DFT results

Crystal; Symmetry; System; Method; Remark; Isotropic ⁶⁹Ga hyperfine coupling a [MHz]; Axial ⁶⁹Ga hyperfine coupling b (A∥ = a + 2b) [MHz]
wurtzite GaN; P63mc; Ru on Ga's site, charge +2, spin 1/2, about Cs symmetry, nucleus: Ga with 4 N at 1.92 to 2.07 Å, 3.19 Å from the atom with the most spin; r2SCAN on HSE06 geometries; "the isotropic part lacks core polarization; in a test radical the isotropic part was over 25% off the all-electron value"; 46.4; 7.95